Crystal	Symmetry	Theory	Calculated minimum vertical band gap [eV]	measured
CuAu-ordered AISe	#115	HSE06	0.710	AgInSe2 (chalcopyrite, I-42d): band gap = 1.24 eV (direct)